Calculated properties

Formula; System; Theory; Remark; Core-level C 1s binding energy (from the vacuum level of the adsorbate-free surface, calibrated to one measured line) [eV]
(101) surface of α-cristobalite SiO2 with a single-silanol density of 4.9 nm⁻²; "C atom (in C5H14OSbSeSi; bonded to 3 H and C) of the adsorbed product of the step O-Sb(OEt)2* + Se(SiMe3)2 → O-Sb(OEt)(Se(SiMe3))* + SiMe3(OEt) (earlier: Sb(OEt)3 binds at O-H and loses OEt as EtOH), at a coverage of 0.61/nm²"; r2SCAN ΔSCF on r2SCAN+rVV10 geometries; "its lab check passed, but had no case like this; the product may have lower forms; less sure, as electrons probably drifted into a level that the hole pulls down"; 290.26
hydroxylated (-111) surface of monoclinic HfO2 (2.3 terminal OH/nm², 2.3 bridging OH/nm², 2.3 H2O/nm²); "C atom (bonded to 3 H and N; one of 4 alike) of intact adsorbed Hf(NEtMe)4, at a coverage of 0.76/nm²"; HSE06 ΔSCF on r2SCAN+rVV10 geometries; "its lab check passed, but had no case like this; at best metastable, as a reacted form is lower; a bond of the surface opens"; 289.96